When GaAlAs2 (space group Cm) is calculated with PBE, the lattice constant a is 17.69 angstrom, the b lattice parameter is 4.072 angstrom, the length of lattice vector c is 8.144 angstrom and the lattice parameter β (conventional cell) is 103.3 °.

We ran PBEsol on Ta3V2C5 (space group Immm) and found that its lattice constant a is 3.064 angstrom, its b lattice parameter is 4.344 angstrom, its length of lattice vector c is 15.30 angstrom, its mass per unit volume is 11.50 g/cc, its average nearest-neighbor distance is 2.150 angstrom and its min. internuclear distance is 2.140 angstrom.